DFT results

With SG4, we obtain for hcp Pd [P63/mmc] a density of states within about 0.2 eV of the Fermi energy of 2.366 states/eV per atom and an average Fermi velocity of 2.516 10⁵ m/s.